Q: What does r2SCAN+rVV10 give for the reaction Hf(OtBu)4 → C16H35HfO4* + H* (by C-H scission; Hf(OtBu)4 = tetrakis(tert-butoxo)hafnium) at a full inhibitor layer of trimethoxy(propyl)silane (bound by Si(nPr)(OMe)3 → SiC6H15O3* + ½ H2; 1.9 per nm²) on bare ruthenium(0001) (1.57 nm² cell) (remark: an unconfirmed saddle; the inhibitors move aside, over an unknown barrier)?
A: The d(C–H) of the reacting pair at the TS is 1.58 Å, the d(H–Ru) of the reacting pair at the TS is 2.11 Å and the d(C–Ru) of the reacting pair at the TS is 2.27 Å.

Task: estimate the r2SCAN+rVV10 result for the reaction Hf(OtBu)4 → C16H35HfO4* + H* (by C-H scission; Hf(OtBu)4 = tetrakis(tert-butoxo)hafnium) at a full inhibitor layer of (dimethylamino)trimethylsilane (bound by SiMe3(NMe2) → SiC5H14N* + ½ H2; 2.0 per nm²) on bare tungsten(110) (1.48 nm² cell).
Answer: d(C–H) of the reacting pair at the TS 1.62 Å, d(H–W) of the reacting pair at the TS 1.84 Å and d(C–W) of the reacting pair at the TS 2.49 Å